formula	symmetry	theory	remark	net magnetic moment [μB per atom]
monoclinic BiGaO₂	P2₁/c, No. 14	r²SCAN+rVV10	-	0.0
rhombohedral Ti₂W₅Fe₆	R3̄m, No. 166	LDA	the magnetic order is undecided	0.0
orthorhombic AuRuO₂	Pmn2₁, No. 31	r²SCAN	-	0.0
Sr3O2	P21/c	r²SCAN	the magnetic order is undecided	0.0
tetragonal ordered GaAs₀.₇₅P₀.₂₅	I4̄2m, No. 121	r²SCAN	-	0.0
triclinic tungsten triselenide	P1, No. 1	r²SCAN+rVV10	-	0.0
TiReO4	Cmmm	r²SCAN	-	0.0
orthorhombic ZnNbF₆	Cmmm, No. 65	r²SCAN	-	0.0
LaZnSiSb	Cmcm	r²SCAN+rVV10	-	0.0
cubic ScCu₃	Pm3̄m, No. 221	r²SCAN	-	0.0
monoclinic ScCr₂Co	Cm, No. 8	r²SCAN	the magnetic order is undecided	0.0
monoclinic ScAl₃B₄O₁₂	C2, No. 5	r²SCAN	-	0.0
triclinic Cu₃Ga₂Sb₃	P1, No. 1	r²SCAN+rVV10	-	0.0
orthorhombic LuCuO₃	Pbcm, No. 57	r²SCAN+U	-	0.0
orthorhombic Ti₃NbAs₂	Pmm2, No. 25	r²SCAN	-	0.0
Z-phase CrTaN	-	GGA-PBEsol	-	0.0